Ba₅Ru₂O₉Cl₂ (No. 194) by r2SCAN meta-GGA => mean phonon frequency ⟨ω⟩ for Ba atoms 99 cm^-1, mean phonon frequency ⟨ω⟩ for Ru atoms 260 cm^-1, mean phonon frequency ⟨ω⟩ for O atoms 379 cm^-1, mean phonon frequency ⟨ω⟩ for Cl atoms 108 cm^-1
NaDyS₂ (No. 166) by r2SCAN meta-GGA => mean phonon frequency ⟨ω⟩ for Na atoms 152 cm^-1, mean phonon frequency ⟨ω⟩ for Dy atoms 108 cm^-1, mean phonon frequency ⟨ω⟩ for S atoms 228 cm^-1